RPBE//r²SCAN+rVV10 run on Cl-covered Si(001)-2×1, strained by −1.5% in its plane, reaction SiH4(g) + Cl* → H* + SiH3Cl(g) (exchange with a surface group; the two bonds swap partners) at a surface Si atom, 2.29 nm² cell (remark: not checked against measurements) finished: adsorption energy before reaction, E(adsorbed) − E(separated) = 0.06 eV, net reaction energy including product desorption, from separated reactants to separated products = -0.22 eV, reaction energy ΔE, separated reactants → adsorbed products (before desorption) = 0.94 eV
rev-vdW-DF2//r²SCAN+rVV10 run on amorphous SiO2 surface with a coverage of 4.1 OH/nm², etch step (*O)3SiF + CH2F2(g) → (*O)2SiF2 + *OCH2F (CH2F2 breaking the Si-O back bond), at the Si atom initially bonded to one F (1.58 Å) and three O (1.60, 1.61, 1.63 Å), 1.63 Å bond cleaved, 1.45 nm² surface cell (remark: not checked against measurements; one patch of a glass that a learned potential made; one site of one small amorphous model; the reference surface relaxed to a lower form; the surface is metastable, as it has a lower form) finished: E_ads = E(surface + reactant) − E(surface) − E(reactant) = -0.36 eV, E_rxn (product minus isolated reactants) = -1.29 eV, reaction energy ΔE at the best site identified (product minus isolated reactants) = -1.44 eV